Computed values

* Y7Sc4ReN12 in P3m1: r2SCANh E_f -1.80 eV atom⁻¹
* Y4GaN3 in P63/mmc: r2SCAN meta-GGA E_f -1.58 eV atom⁻¹
* Mo3In in Pm-3n: r2SCAN meta-GGA E_f 0.14 eV atom⁻¹
* V4C3S2 in P-3m1: r2SCAN meta-GGA E_f -0.70 eV atom⁻¹
* nickel selenate in Cmcm: r2SCAN+rVV10 E_f -0.93 eV atom⁻¹
* RbCu3O4 in P4/mmm: r2SCAN+U+rVV10 E_f -0.90 eV atom⁻¹
* CaNi5 in P6/mmm: r2SCAN meta-GGA E_f -0.08 eV atom⁻¹
* NaLiCdSiSe4 in Pc: HSE06+D3 E_f -0.90 eV atom⁻¹
* K2PdSi5S12 in P4/nbm: r2SCAN meta-GGA E_f -0.90 eV atom⁻¹
* Ni9Au2O13 in Cm: r2SCAN meta-GGA E_f -0.91 eV atom⁻¹
* Tl2Ca2O5 in Cmc21: HSE06 hybrid DFT E_f -1.68 eV atom⁻¹
* α′-Ag3In in Pm-3m: r2SCAN meta-GGA E_f -0.04 eV atom⁻¹